an unsupported 5-cation-layer Hf$_{0.5}$Zr$_{0.5}$O$_2$ (101) slab cleaved from the tetragonal P42/nmc phase (orientation given for a 3.6 Å × 3.6 Å × 5.2 Å cell, alternating hafnium and zirconium planes, biaxial strain ε = +3%, bare surfaces) was studied in r²SCAN+rVV10 (remark: not checked against measurements; it may have no barrier to the lower form; only metastable), where its average net cation charge from Bader analysis in cation layer 1, counted from the face with positive bound charge equals 2.64 e, its average net cation charge from Bader analysis in cation layer 2, counted from the face with positive bound charge equals 2.68 e, its average net cation charge from Bader analysis in cation layer 3, counted from the face with positive bound charge equals 2.67 e, its average net cation charge from Bader analysis in cation layer 4, counted from the face with positive bound charge equals 2.67 e and its average net cation charge from Bader analysis in cation layer 5, counted from the face with positive bound charge equals 2.64 e. the 6-cation-layer unsupported (112) slab of anatase TiO$_2$ (space group I41/amd) (NH groups replacing surface oxygen one for one, 1 per 29 Å² on each face) was studied in r²SCAN+rVV10 (remark: not checked against measurements), where its average net cation charge from Bader analysis in cation layer 1 from the surface, mean of both surfaces equals 2.21 e, its average net cation charge from Bader analysis in cation layer 2 from the surface, mean of both surfaces equals 2.35 e and its average net cation charge from Bader analysis in cation layer 3 from the surface, mean of both surfaces equals 2.36 e. a freestanding (111)-oriented nonpolar Pbcn HfO$_2$ thin film with a thickness of 8 cation layers (Miller indices referred to a 4.9 × 5.7 × 5.2 Å cell, clean surface) was studied in r²SCAN+rVV10 (remark: not checked against measurements), where its average net cation charge from Bader analysis in cation layer 1 from the surface, mean of both surfaces equals 2.61 e, its average net cation charge from Bader analysis in cation layer 2 from the surface, mean of both surfaces equals 2.67 e, its average net cation charge from Bader analysis in cation layer 3 from the surface, mean of both surfaces equals 2.67 e and its average net cation charge from Bader analysis in cation layer 4 from the surface, mean of both surfaces equals 2.67 e. an unsupported 6-cation-layer ZrO$_2$ (001) slab cleaved from the tetragonal P42/nmc phase (indexed in a 3.6 × 3.6 × 5.2 Å basis, double-sided H$_2$O adsorption, 3 per side per 26 Å² cell) was studied in r²SCAN+rVV10 (remark: not checked against measurements; the film left that phase as it relaxed, and what it became depends on the search; some molecules are loosely bound and turn easily; sensitive to the arrangement of H), where its ⟨q$_{Bader}$⟩ of cations in cation layer 1 (numbered from the higher-E$_{vac}$ side) equals 2.67 e, its ⟨q$_{Bader}$⟩ of cations in cation layer 2 (numbered from the higher-E$_{vac}$ side) equals 2.67 e, its ⟨q$_{Bader}$⟩ of cations in cation layer 3 (numbered from the higher-E$_{vac}$ side) equals 2.67 e, its ⟨q$_{Bader}$⟩ of cations in cation layer 4 (numbered from the higher-E$_{vac}$ side) equals 2.67 e, its ⟨q$_{Bader}$⟩ of cations in cation layer 5 (numbered from the higher-E$_{vac}$ side) equals 2.68 e and its ⟨q$_{Bader}$⟩ of cations in cation layer 6 (numbered from the higher-E$_{vac}$ side) equals 2.67 e.